S substituting for Al at the Σ7 (321)[-111] symmetric tilt grain boundary in CsCl-type NiAl, 1.09 solute atoms per nm²
functional: RPBE
remark: not checked against measurements
ΔE_seg, most stable site, referenced to the like site in bulk NiAl (negative for binding): -0.96 eV